* clinopyroxene MgGeO3 (space group C2/c), (001) surface, 10.2 Å film: GGA-PBE VBM depth below vacuum 6.31 eV